{"formula": "Co1 La5 Sn1", "sg": "P4/mmm", "case": "Ni(Co), 1-in-4 replacement", "xc": "BEEF-vdW", "DOS within ~0.4 eV of E_F [states/eV per atom]": 1.302}
{"formula": "In3 Pd2", "sg": "P-3m1", "case": "Ta(Pd), 1-in-12 replacement", "xc": "r²SCAN+SOC", "DOS within ~0.4 eV of E_F [states/eV per atom]": 0.345}
{"formula": "Al4 Co2 Ta1 Ti1", "sg": "Pmm2", "case": "Nb(Ta), 1-in-4 replacement", "xc": "r²SCAN+rVV10", "DOS within ~0.4 eV of E_F [states/eV per atom]": 0.459}
{"formula": "Ca6RuO8", "sg": "I4/mmm", "case": "neutral H interstitial, 30-atom cell", "xc": "DFT-LDA", "remark": "doubtful: the average over energy may be far from the value at the Fermi level itself, and can even change the other way", "DOS within ~0.4 eV of E_F [states/eV per atom]": 0.288, "spin polarisation in the vicinity of the Fermi level [%]": -67.75}
{"formula": "La1 Mg2 Si2", "sg": "I4/mmm", "xc": "vdW-DF", "DOS within ~0.4 eV of E_F [states/eV per atom]": 0.435}
{"formula": "HfTiN2", "sg": "P63/mmc", "case": "neutral Hf vacancy, 32-atom cell", "xc": "MS-PBEl", "DOS within ~0.4 eV of E_F [states/eV per atom]": 0.305}
{"formula": "S8 Se2 Ta1 W4", "sg": "Cm", "xc": "optB88-vdW", "DOS within ~0.4 eV of E_F [states/eV per atom]": 0.241}
{"formula": "Al1 C2 Ga1 Ta4", "sg": "P-6m2", "case": "P(C), 1-in-8 replacement", "xc": "GGA-PBEsol", "DOS within ~0.4 eV of E_F [states/eV per atom]": 0.376}
{"formula": "211 MAX phase Ta2AlC", "xc": "optB88-vdW", "DOS within ~0.4 eV of E_F [states/eV per atom]": 0.333}
{"formula": "ZrRhNiIn", "sg": "F-43m", "xc": "optB86b-vdW", "DOS within ~0.4 eV of E_F [states/eV per atom]": 0.795}
{"formula": "SnGe2", "sg": "I41/amd", "xc": "DFT-LDA", "DOS within ~0.4 eV of E_F [states/eV per atom]": 0.067}
{"formula": "Ag1 La2 Si1", "sg": "P21/m", "case": "La(Ag)^{×}, 32 atoms per supercell", "xc": "HSE", "DOS within ~0.4 eV of E_F [states/eV per atom]": 0.725}
{"formula": "La3CoSn", "sg": "Pm-3m", "xc": "HISS", "DOS within ~0.4 eV of E_F [states/eV per atom]": 0.536}
{"formula": "Zr6MnIn2", "sg": "P-62m", "case": "neutral In vacancy, 27-atom cell", "xc": "GGA-PBEsol", "DOS within ~0.4 eV of E_F [states/eV per atom]": 1.153}
{"formula": "Cu2 O4 Sc1", "sg": "C2/c", "case": "La(Sc), 1-in-4 replacement", "xc": "r²SCAN+D3(BJ)-ATM", "remark": "doubtful: the cells may differ in a second way, such as a distortion that only some of them made, so their differences needn't come from the stated change", "DOS within ~0.4 eV of E_F [states/eV per atom]": 0.178, "spin polarisation in the vicinity of the Fermi level [%]": 51.73, "largest single-site spin moment (m_max) [Bohr magnetons]": 0.569}
{"formula": "Ag7In", "sg": "Fm-3m", "case": "Pb substituting for In, 1 in 4", "xc": "BEEF-vdW", "DOS within ~0.4 eV of E_F [states/eV per atom]": 0.247}
{"formula": "Ag3 Pt1", "sg": "I4/mmm", "case": "Au(Ag) (site 1 of 2), 1-in-24 replacement", "xc": "GGA-PBEsol", "DOS within ~0.4 eV of E_F [states/eV per atom]": 0.299}
{"formula": "Ag10 In3 Sb2 Sn1", "sg": "Pm", "xc": "HSEsol", "DOS within ~0.4 eV of E_F [states/eV per atom]": 0.268}
{"formula": "Al5 W1", "sg": "P6322", "case": "Co(W), Co doping level: 25%", "xc": "WC", "DOS within ~0.4 eV of E_F [states/eV per atom]": 0.332}
{"formula": "Al2 Cu4 Hf1 Sr1", "sg": "P-6m2", "case": "Co(Cu) (7-fold site), 1-in-16 replacement", "xc": "r²SCAN", "DOS within ~0.4 eV of E_F [states/eV per atom]": 0.508}
{"formula": "Ti7NbN8", "sg": "R-3m", "xc": "MS-PBEl", "DOS within ~0.4 eV of E_F [states/eV per atom]": 0.407}
{"formula": "Cu3 Ga1 Sr4", "sg": "Pmm2", "case": "Pt(Cu) (site 2 of 3), 1-in-12 replacement", "xc": "MS-PBEl", "DOS within ~0.4 eV of E_F [states/eV per atom]": 0.651}
{"formula": "cobalt aluminide", "sg": "P3m1", "case": "Cu(Co) (site 2 of 4), Cu doping level: 25%", "xc": "BLYP", "DOS within ~0.4 eV of E_F [states/eV per atom]": 0.857, "spin polarisation in the vicinity of the Fermi level [%]": -26.64, "total spin moment m_s of the cell [Bohr magnetons]": 1.853, "largest single-site spin moment (m_max) [Bohr magnetons]": 0.996}
{"formula": "ordered Ta0.5Nb0.5Se4", "sg": "P422", "xc": "MS2", "DOS within ~0.4 eV of E_F [states/eV per atom]": 0.245}
{"formula": "C1 Ge7 Si8", "sg": "Cm", "case": "Sb(Si) (site 6 of 6), 1-in-24 replacement", "xc": "GGA-PBEsol", "DOS within ~0.4 eV of E_F [states/eV per atom]": 0.133}
{"formula": "Fe3Ga", "sg": "Pm-3n", "case": "Pb substituting for Ga, 1 in 8", "xc": "GGA-PBEsol", "DOS within ~0.4 eV of E_F [states/eV per atom]": 0.740, "spin polarisation in the vicinity of the Fermi level [%]": -13.06, "largest single-site spin moment (m_max) [Bohr magnetons]": 2.246}
{"formula": "Sn1 Ti2", "sg": "P63/mmc", "case": "Bi(Ti) (11-fold site), 1-in-24 replacement", "xc": "HISS", "DOS within ~0.4 eV of E_F [states/eV per atom]": 0.445}
{"formula": "Au4 Ba2 Ge3 Zn1", "sg": "P-4m2", "case": "Zn(Au)^{×} (site 2 of 3), 30 atoms per supercell", "xc": "GGA-PBEsol", "DOS within ~0.4 eV of E_F [states/eV per atom]": 0.428}
{"formula": "Rh2CuSi", "sg": "Fm-3m", "xc": "GGA-PBEsol", "DOS within ~0.4 eV of E_F [states/eV per atom]": 0.462}
{"formula": "Ba1 Ga3 Mg1", "sg": "I-4m2", "case": "Ba(Mg)^{×}, 25 atoms per supercell", "xc": "GGA-PBEsol", "DOS within ~0.4 eV of E_F [states/eV per atom]": 0.414}
{"formula": "Al6 Ge2 Rh1", "sg": "P31m", "case": "Rh(Ge)^{×}, 54 atoms per supercell", "xc": "r²SCAN", "DOS within ~0.4 eV of E_F [states/eV per atom]": 0.247}
{"formula": "Ag1 In1 Sc4 Zn2", "sg": "R-3m", "case": "Mg(Zn), 1-in-8 replacement", "xc": "GGA-PBEsol", "DOS within ~0.4 eV of E_F [states/eV per atom]": 0.890}